First-principles data

At the r²SCAN level, monoclinic Mg2Sr3BaAs4 [Cm, monoclinic] shows an energy of formation of -1.26 eV/atom.